| crystal | symmetry | case | measured | functional | remark | result |
|---|---|---|---|---|---|---|
| ordered Hf0.5Ti0.5S2 | P2/m | atomically thin sheet, 1 layer thick | - | PBE+D3(BJ) | - | electron affinity 5.63 eV |
| VW3Si8(010) | Immm | film 3.9 angstroms in thickness | - | SevenNet-0 (machine-learned potential) | - | surface energy 1.48 J/m2 |
| TiIrSi2 | Pmc21 | neutral Ti vacancy, 32-atom cell | - | PBEsol | - | density of states within about 0.4 eV of the Fermi level 0.541 states/eV per atom |
| ordered Hf0.4Ti0.6N | I4/mmm | - | - | PBEsol | - | density of states within about 0.4 eV of the Fermi level 0.383 states/eV per atom |
| Pb3SiGe2C6 | P31m | neutral vacancy on the lead sublattice, calculated in a cell of 36 atoms | - | PBE | doubtful: the moment doesn't fit the electron count, so bands are partly filled on this k-mesh | net spin moment of the cell 1.778 μB; largest spin moment on one atom 0.436 μB |
| NbTiO4 | Cmmm | (100) surface, 13.2 Å film | - | PBE | doubtful: it includes the strain energy of another functional's geometry | surface energy 0.48 J/m2 |
| ordered Mg0.5Cd0.5F2 | P4/mmm | neutral magnesium-on-cadmium antisite defect, pure-element reservoirs, 24-atom supercell | - | WC | doubtful: it includes the strain energy of another functional's geometry | defect formation energy -3.73 eV |
| ordered InTe0.5Se0.25S0.25 | Cm | atomically thin sheet, N = 2 layers | - | LDA | doubtful | ionization energy 5.04 eV |
| Li2N2S3O3 | C2 | - | - | revPBE+D3(BJ) | doubtful: the cell and its end members may not have kept one structure | energy of mixing from LiNO3 and LiNS3 in the R-3c structure 83.75 meV/atom |
| ZrSiC2 | Cm | - | - | PBEsol | - | hole mass (harmonic mean over directions) 1.546 m_e |
| SiH | P-3m1 | sheet, 2 layers | - | PBE0@PBE | - | electron affinity 2.34 eV |
| ordered Ge1.5Si1.5N4 | Cc | vanadium incorporated on the germanium sublattice (site 2 of 3), 1/6 substitution | - | PBEsol | - | calculated widest gap near the Fermi level 1.696 eV; calculated gap between filled and empty levels 0.000 eV |
| potassium phosphide (K3P) | P6_3/mmc | neutral vacancy on the phosphorus sublattice, K-rich limit, 24-atom supercell | - | PBE | doubtful: it includes the strain energy of another functional's geometry | defect formation energy 1.84 eV |
| MgPbSSe(11-20) | R3m | film 8.1 angstroms in thickness | - | HSE06 | - | calculated band gap 2.67 eV |
| VNbC2(10-10) | R-3m | film 4.4 angstroms in thickness | - | BLYP | - | density of states within about 0.2 eV of the Fermi level 0.529 states/eV per atom |
| FeNiB2(010) | P2_1/m | film 7.5 angstroms in thickness | - | PBEsol | doubtful | surface energy 3.30 J/m2 |
| MoAs | I41md | (110) surface, 4.7 Å film | - | PBEsol | - | surface energy 1.51 J/m2 |
| galena (lead(II) sulfide) | - | neutral sulfur self-interstitial, calculated in a cell of 32 atoms | undoped PbS (cubic, Fm-3m): band gap = 0.41 eV (298 K) | HSE06 | - | calculated widest gap near the Fermi level 0.693 eV; calculated gap between filled and empty levels 0.693 eV |
| VMoN2 | P-3m1 | (10-10) surface, 9.6 Å film | - | PBEsol | - | mean distance to the nearest neighbour 2.023 Å; distance between the film's outermost nuclei 8.463 Å; shortest distance between two atoms 1.938 Å |
| NbMoSi3C5 | Cm | - | - | PBEsol | - | volume 11.5 Å³/atom |
| TiSnSe4 | Imma | - | - | PET-OMAD-S (machine-learned potential) | without LO-TO splitting | top optical phonon 273 cm-1 |
| CuGaI4 | I-4 | cadmium incorporated on the copper sublattice, 1/5 substitution | - | PBEsol | - | lattice constant a 6.077 Å; lattice constant c 11.62 Å; mean distance from the doped site to its 4 nearest neighbours 2.792 Å |
| InGaO3 | R3c | neutral oxygen self-interstitial, pure-element reservoirs, 40-atom supercell | - | LDA | doubtful: it includes the strain energy of another functional's geometry | defect formation energy 1.63 eV |
| Na3OCl | Pm-3m | - | - | HSEsol | - | calculated widest gap near the Fermi level 3.570 eV; calculated gap between filled and empty levels 3.570 eV |